Computed values

Zn2Si (Fm-3m) by r2SCAN → volume 16.6 Å³/atom
GaBP2 (P-4m2) by PBEsol+D3 → mean electron effective mass 0.25 m_e
Rh3Ti2Mg (P4/mmm) by PBEsol → density of states within about 0.2 eV of the Fermi level 0.696 states/eV per atom, shear modulus (Hill average) 68.10 GPa, Young's modulus (Hill average) 179.5 GPa, elastic constant C11 242.3 GPa, elastic constant C12 153.1 GPa, elastic constant C13 113.4 GPa
Al4PAs2Sb (R3m), +2% uniaxial strain along [0001] by PBE0 → calculated smallest direct gap 1.992 eV
Nb6PtGa (Pm-3) by r2SCAN → density of states within about 0.2 eV of the Fermi level 1.410 states/eV per atom
TaVGe4 (C2/m) by LDA → density of states within about 0.2 eV of the Fermi level 0.351 states/eV per atom
ZrSc2In (P4/mmm) by PET-MAD-S 1.6 (machine-learned potential) → volume 23.1 Å³/atom
MgHfPtZn (F-43m) by HSE06 → volume 17.0 Å³/atom
W4Ta (R-3m), +1% isotropic strain within the (11-20) plane by HISS → calculated band gap 0.00 eV
ordered Cd0.125Zn0.875S0.625Se0.375 (P3m1) by PBEsol → formation energy -0.73 eV/atom
NbTa2CN2 (Ama2), same cell size and shape as Ta2VCN2 by PBEsol+DMFT → largest lasting moment of a d shell in the paramagnet 0.000 μB, largest instantaneous moment of a d shell 1.597 μB, mass enhancement of the quasiparticles 1.018
ordered Ga0.5Al0.5As0.5Sb0.5 (P3m1), -1.2% isotropic strain within the (0001) plane by r2SCAN → strain normal to the (0001) plane 0.484 %